compound & symmetry & theory & remark & ΔH$_f$ [eV per atom] \\
\hline
Ni$_8$W & I4/mmm & HSE06 & - & 0.14 \\
TaFeAuAl & F-43m & PBEsol & not the ground state & -0.09 \\
MgCu4In & F-43m & r2SCAN & - & -0.12 \\
Mg3YZn4 & P4/mmm & MS2 & doubtful: it includes the strain energy of another functional's geometry & -0.17 \\
BaSnZnSb2 & Cmc21 & r2SCAN & - & -0.53 \\
Cu$_2$BeGeSe$_4$ & I$\bar{4}$2m & PET-OMAD-S (machine-learned potential) & - & -0.36 \\
InPS2Se2 & C2 & RPA@r²SCAN & - & -0.44 \\
GaPdCaSr & Amm2 & AM05 & - & -0.51 \\
Mo$_2$WTaC$_4$ & P3m1 & PET-OMat-S (machine-learned potential) & - & -0.23 \\
SnAl$_2$In & Fm$\bar{3}$m & PBEsol & - & 0.16 \\
Ga$_3$AlSe$_6$ & Cm & LDA & - & -0.60 \\
Au$_4$SrP$_2$ & R$\bar{3}$m & PET-OMat-S (machine-learned potential) & - & -0.28 \\